{"compound": "ZrPdCuSn", "space_group": "F-43m", "method": "GGA-PBEsol", "volume [Å³ per atom]": 16.9}
{"compound": "La2ScInN4", "space_group": "P4/mmm", "method": "r²SCAN", "volume [Å³ per atom]": 15.7}
{"compound": "HgMg3Se4", "space_group": "Amm2", "method": "r²SCAN", "volume [Å³ per atom]": 27.1}
{"compound": "InAl2GaP3As", "space_group": "Amm2", "method": "AM05", "volume [Å³ per atom]": 22.5}